Calculated properties

formula  case  theory  remark  molecular adsorption energy, E(surface + molecule) − E(surface) − E(molecule) [eV]
amorphous SiO2 with 4.1×10¹⁴ OH/cm²  trimethoxy(propyl)silane adsorbed, 1.45 nm² of surface per supercell  optB88-vdW//r2SCAN+rVV10  not checked against measurements; one patch of a glass that a learned potential made; the slab has a lower form  -1.70
NH2/NH-terminated amorphous Si3N4 (4.3 NH2/nm², 4.3 NH/nm²)  tetrakis(dimethylamido)titanium adsorbed on a full inhibitor layer of acetylacetone (enol) (bound by Hacac + NH2* → C5H7O2* + NH3; 3.4 per nm²), 1.16 nm² of surface per supercell  rev-vdW-DF2//r2SCAN+rVV10  not checked against measurements; one patch of a glass that a learned potential made; the slab has a lower form  -0.66
bare Ru(0001) surface  (cyclopentadienyl)tris(dimethylamido)hafnium adsorbed on a full inhibitor layer of trimethylamine (bound by NMe3 → C3H8N* + ½ H2; 3.2 per nm²), 1.57 nm² of surface per supercell  r2SCAN+rVV10  not checked against measurements  -0.88
bare W(110) surface  tetrakis(tert-butoxo)hafnium adsorbed on a full inhibitor layer of acetylacetone (enol) (bound by Hacac → C5H7O2* + ½ H2; 2.7 per nm²), less one molecule per cell,, 1.48 nm² of surface per supercell  optB88-vdW//r2SCAN+rVV10  not checked against measurements; its electronic state is in doubt  -1.30